DFT results

When H2 adsorbed on amorphous HfO2 with 6.7 OH per nm² after the reaction O-H* + Ru(C6H6)(chd) → O-Ru(C6H6)(chd·H)* (1.19 nm² cell, gas at 10 Pa) is calculated with transition-state theory on ωB97M-V//r²SCAN+rVV10 (remark: not checked against measurements; one patch of a glass that a learned potential made), the log10 of the equilibrium fractional coverage by the intact molecule at 250 °C, ignoring reactions is -7.1. We ran transition-state theory on ωB97M-V//r²SCAN+rVV10 on H2 adsorbed on a full inhibitor layer of butyl(dimethylamino)dimethylsilane (bound by SiMe2(nBu)(NMe2) + H* → SiC6H15* + C2H7N; 2.7 per nm²) on amorphous Al2O3 with 7.2 OH per 100 Å² of surface (1.11 nm² cell, gas at 10 Pa) (remark: r2SCAN+rVV10 missed its lab check on layers' densities and losses; one patch of a glass that a learned potential made; the slab has a lower form) and found that its log10 of the equilibrium fractional coverage by the intact molecule at 250 °C, ignoring reactions is -8.7. When bis(cyclopentadienyl)cobalt adsorbed on Mo (110), bare (1.12 nm² cell, gas at 10 Pa) is calculated with transition-state theory on optB88-vdW//r²SCAN+rVV10 (remark: not checked against measurements; crowded by its periodic images; the adsorbed molecule has a nearly broken bond), the log10 of the equilibrium fractional coverage by the intact molecule at 250 °C, ignoring reactions is 0.0. When H2O adsorbed on a full inhibitor layer of butylphosphonic acid (bound by BuPO3H2 → PC4H10O3* + ½ H2; 4.8 per nm²) on Pt (111), bare (1.67 nm² cell, gas at 10 Pa) is calculated with transition-state theory on rev-vdW-DF2//r²SCAN+rVV10 (remark: r2SCAN+rVV10 missed its lab check on layers' densities and losses), the log10 of the equilibrium fractional coverage by the intact molecule at 250 °C, ignoring reactions is -9.1. When Mo(CO)6 adsorbed on Si(110), with one H on each top Si atom (1.25 nm² cell, gas at 10 Pa) is calculated with transition-state theory on ωB97M-V//r²SCAN+rVV10 (remark: not checked against measurements), the log10 of the equilibrium fractional coverage by the intact molecule at 250 °C, ignoring reactions is -9.6. We ran transition-state theory on optB88-vdW//r²SCAN+rVV10 on bis(ethylcyclopentadienyl)ruthenium adsorbed on a full inhibitor layer of thiophene (bound by thiophene → C4H3S* + ½ H2; 4.7 per nm²) on Cu (111), bare (1.48 nm² cell, gas at 10 Pa) (remark: not checked against measurements; with estimated vibrations) and found that its log10 of the equilibrium fractional coverage by the intact molecule at 250 °C, ignoring reactions is -6.4. When H2 adsorbed on amorphous Ta2O5 with 4.7 OH/nm² after CpRu(CO)2Et reacts as O-H* + RuCpEt(CO)2 → O-Ru(C5H5)(CO)2* + C2H6 (1.27 nm² cell, gas at 10 Pa) is calculated with transition-state theory on r²SCAN+rVV10 (remark: not checked against measurements; one patch of a glass that a learned potential made; the slab has a lower form), the log10 of the equilibrium fractional coverage by the intact molecule at 250 °C, ignoring reactions is -7.9. We ran transition-state theory on r²SCAN+rVV10 on MoCl5 adsorbed on a full inhibitor layer of benzaldehyde (bound by benzaldehyde → benzaldehyde*; 2.2 per nm²), less one molecule per cell, on clean TiN (100) facet (1.78 nm² cell, gas at 10 Pa) (remark: not checked against measurements; the inhibitors move aside, over an unknown barrier; with estimated vibrations) and found that its log10 of the equilibrium fractional coverage by the intact molecule at 400 °C, ignoring reactions is 0.0. We ran transition-state theory on rev-vdW-DF2//r²SCAN+rVV10 on bis(ethylcyclopentadienyl)ruthenium adsorbed on a full inhibitor layer of butanethiol (bound by BuSH → C4H9S* + ½ H2; 5.3 per nm²), less one molecule per cell, on tungsten (110) surface with an ordered (2×1) oxygen adlayer in three-fold hollows at half-monolayer coverage (1.70 nm² cell, gas at 10 Pa) (remark: not checked against measurements; the reference layer relaxed to a lower form; with estimated vibrations) and found that its log10 of the equilibrium fractional coverage by the intact molecule at 250 °C, ignoring reactions is -9.0. When tricarbonyl(trimethylenemethane)ruthenium adsorbed on a full inhibitor layer of (dimethylamino)dimethyl(octyl)silane (bound by SiMe2(nOct)(NMe2) → SiC12H28N* + ½ H2; 1.9 per nm²) on Ru (0001), bare (1.57 nm² cell, gas at 10 Pa) is calculated with transition-state theory on r²SCAN+rVV10 (remark: not checked against measurements; it binds more strongly between the inhibitors; with estimated vibrations), the log10 of the equilibrium fractional coverage by the intact molecule at 250 °C, ignoring reactions is -4.8. We ran transition-state theory on ωB97M-V//r²SCAN+rVV10 on HfCl4 adsorbed on a full inhibitor layer of (tert-butyl)(dimethylamino)dimethylsilane (bound by SiMe2(tBu)(NMe2) + H* → SiC6H15* + C2H7N; 2.1 per nm²) on amorphous SiO2 with 4.1 OH per 100 Å² of surface (1.45 nm² cell, gas at 10 Pa) (remark: not checked against measurements; one patch of a glass that a learned potential made; the slab has a lower form; with estimated vibrations) and found that its log10 of the equilibrium fractional coverage by the intact molecule at 250 °C, ignoring reactions is -4.3. When MoO2Cl2 adsorbed on a full inhibitor layer of (dimethylamino)trimethylsilane (bound by SiMe3(NMe2) + H* → SiC3H9* + C2H7N; 2.3 per nm²), less one molecule per cell, on hydroxylated rutile-type SnO2(110) with 4.7 μ1-OH and 4.7 μ2-OH per nm² (1.29 nm² cell, gas at 10 Pa) is calculated with transition-state theory on optB88-vdW//r²SCAN+rVV10 (remark: not checked against measurements; sensitive to the slab's thickness; with estimated vibrations), the log10 of the equilibrium fractional coverage by the intact molecule at 400 °C, ignoring reactions is -7.2. When H2 adsorbed on Cu2O(100) with 5.6 bridging OH per nm² (a model of copper's native oxide), carrying the product of O-H* + Ru(acac)2(CO)2 → O-Ru(acac)(CO)2* + Hacac (1.43 nm² cell, gas at 10 Pa) is calculated with transition-state theory on optB88-vdW//r²SCAN+rVV10 (remark: not checked against measurements; the precursor's own reaction is doubtful; the reference surface relaxed to a lower form), the log10 of the equilibrium fractional coverage by the intact molecule at 250 °C, ignoring reactions is -6.3. When dichlorobis(cyclopentadienyl)hafnium adsorbed on bare TaN(100) (cubic, distorted) (1.54 nm² cell, gas at 10 Pa) is calculated with transition-state theory on rev-vdW-DF2//r²SCAN+rVV10 (remark: not checked against measurements; a structure isn't fully relaxed; its electronic state is in doubt; the ideal slab's distortion is peculiar to this cell), the log10 of the equilibrium fractional coverage by the intact molecule at 250 °C, ignoring reactions is 0.0. We ran transition-state theory on optB88-vdW//r²SCAN+rVV10 on H2 adsorbed on wurtzite CoO(0001) with 5.7 bridging OH per nm² (a model of cobalt's native oxide), carrying the product of MoO2Cl2 → MoO2Cl* + Cl* (1.40 nm² cell, gas at 10 Pa) (remark: not checked against measurements; this method nearly closes the oxide's gap) and found that its log10 of the equilibrium fractional coverage by the intact molecule at 250 °C, ignoring reactions is -7.7. We ran transition-state theory on optB88-vdW//r²SCAN+rVV10 on tricarbonyl(trimethylenemethane)ruthenium adsorbed on β-phase Si3N4 (0001) facet with areal densities [Si-H] = 6.0 nm⁻² and [NH] = 6.0 nm⁻² (1.50 nm² cell, gas at 10 Pa) (remark: not checked against measurements) and found that its log10 of the equilibrium fractional coverage by the intact molecule at 250 °C, ignoring reactions is -7.6.